Sn3GeS4 in R3, gap: HSE06, wavelength: 1000, thickness: 500 by r²SCAN with independent particles and HSE06's gap, at 1000 nm => refractive index n at 1000 nm (below the direct band gap) 3.38, birefringence at 1000 nm (if below the direct band gap) 0.038